According to r²SCAN-D4/SMD//B3LYP-D4 with no outer waters, the aqueous conversion of [In(C6H12NO4)(H2O)3]²⁺ (capped octahedral, singlet, ligand bound by 2 alcohol OH, 1 amine N and 1 carboxyl O, protonated at coordinated alcohol O ×2) to [In(C6H12NO4)(H2O)2]²⁺ (octahedral, singlet, ligand bound by 2 alcohol OH, 1 amine N and 1 carboxyl O, protonated at coordinated alcohol O ×2) (balanced by liquid water; ligand, in any protonation state: bicinate) (remark: not checked against measurements) has a standard Gibbs energy change at 25 °C of 18.1 kJ/mol. At the rev-vdW-DF2 level, CH$_3$CH(C)CH$_3$ on the γ-TiAl(110) surface terminated by Al (remark: this method missed its lab check) shows a formation energy (against CH4(g) and H2(g)) of 2.56 eV. At the RPBE//rev-vdW-DF2 level, Al(N(CH3)2)2(dmap) adsorbed on Al/Ni-terminated NiAl(110) (dmap: 1-dimethylamino-2-propoxide) (remark: the same calculation in rev-vdW-DF2 missed its lab check) shows an adsorption energy (negative if bound) of -0.25 eV and a formation energy (against Al(s), CH4(g), H2O(g), NH3(g) and H2(g)) of 8.67 eV. According to HSE06, near-interface oxygen vacancy in a-HfO$_2$/a-InGaZn$_4$O$_7$ (4.3 Å into the amorphous HfO2 from interface 2, at a site bonded to 4 Hf) (remark: one site in one model) has a net spin moment (charge state +2) of 0.00 μB and a shortest distance across the vacancy, Hf-Hf (charge state +2) of 3.22 Å. At the rev-vdW-DF2 level, the elementary step CoHCl* + * → CoCl* + H* on Co(0001) (remark: this method missed its lab check) shows an activation barrier from the adsorbed reactant of 0.20 eV. According to r²SCAN+rVV10, initially bare ZrO$_2$(-111) (monoclinic phase), 6.8 O/nm² exchanged, 2 F in for every O out (1.33 nm² cell) has a highest occupied level of the slab (relative to vacuum) of -9.05 eV and a lowest unoccupied level of the slab (relative to vacuum) of -4.93 eV. According to ωB97X-D3(BJ), gaseous Hf(NEtMe)3 (name: tris(ethylmethylamido)hafnium) has a shortest Hf-N distance (center to ligand) of 2.033 Å, a longest Hf-N distance (center to ligand) of 2.051 Å, a smallest N-Hf-N angle of 109 degrees and a largest N-Hf-N angle of 116 degrees. At the PBEsol on rescaled r²SCAN geometries level, interstitial hydrogen diffusion in MoN (Pnma) (remark: not checked against measurements) shows a migration barrier for diffusion within the (100) plane (without zero-point energy) of 1.01 eV and a migration barrier for diffusion within the (100) plane (with zero-point energy from r2SCAN) of 1.05 eV. At the r²SCAN ΔSCF on r²SCAN+rVV10 geometries level, a Ga atom (bonded to 3 N of the surface) of reacted GaMe3 (split into Ga (on N) and 3 × CH3 (on Si)) on beta-Si$_3$N$_4$ (0001) (clean surface) (coverage 0.67 per nm²) (remark: not checked against measurements; the surface is metastable, as it has a lower form; other products may be lower) shows a core-level Ga 2p3/2 binding-energy shift (relative to Ga bonded to 3 C in gaseous GaMe3) of 0.78 eV, an initial-state part of the Ga 2p3/2 shift (relative to Ga bonded to 3 C in gaseous GaMe3) of 2.32 eV and a final-state (screening) part of the Ga 2p3/2 shift (relative to Ga bonded to 3 C in gaseous GaMe3) of -1.54 eV. According to optB88-vdW//rev-vdW-DF2, the reaction Al(CH3)2(Cp)* → Al(CH3)2* + (Cp)* on Al-terminated RuAl(100) (remark: the same calculation in rev-vdW-DF2 missed its lab check) has an activation barrier from the adsorbed reactant of 0.21 eV and an energy of the transition state relative to the gas-phase reactant of -1.44 eV. According to r²SCAN, a sodium-on-aluminum substitution in CuAl$_2$ (I4/mcm) (remark: not checked against measurements) has a solution energy (against bulk Na and bulk Al) of 1.02 eV. At the HSE06 (partly with r²SCAN force constants) + T-matrix and Boltzmann transport level, a hydrogen-on-carbon substitution in zinc-blende SiC (neutral, 1 unpaired electron, H relaxed off the site, 1e20 defects/cm³) (remark: the same calculation in r2SCAN missed its lab check; leaves out scattering by the defect's spin or reorientation; may not be converged in the phonon mesh; from a small supercell, whose images affect the defect strongly) shows a lattice thermal conductivity at 200 K of 245 W/(m K), a lattice thermal conductivity at 400 K of 151 W/(m K) and a lattice thermal conductivity at 600 K of 112 W/(m K).